| crystal | space group | method | plasma frequency [eV] | Fermi velocity vF (rms) [×10⁵ m/s] | ρ0 × λ [×10⁻¹⁶ Ω m²] | ωp,min [eV] | ħω_p (max) [eV] | ρλ along the most favorable axis [×10⁻¹⁶ Ω m²] |
|---|---|---|---|---|---|---|---|---|
| Y3GaN2 | P63/mmc | r²SCAN | 3.68 | 5.28 | 19.9 | 1.14 | 4.44 | 13.9 |
| ScNiPt₆ | P4/mmm, No. 123 | r²SCAN | 4.07 | 3.15 | 10.6 | 3.84 | 4.17 | 10.1 |